## SiSn [Cm], +3% biaxial strain in the (001) plane
revTPSS results
atomic volume: 21.3 Å³/atom

## AlGaAu [F4̄3m], on the lattice of CuGaAl
DFT-r2SCAN results
DOS near EF (about ±0.2 eV): 0.248 states/eV per atom
⟨vF⟩: 12.52 10⁵ m/s
G_VRH: 31.58 GPa
VRH Young's modulus: 90.60 GPa
single-crystal elastic constant C11: 257.5 GPa
single-crystal elastic constant C12: 216.1 GPa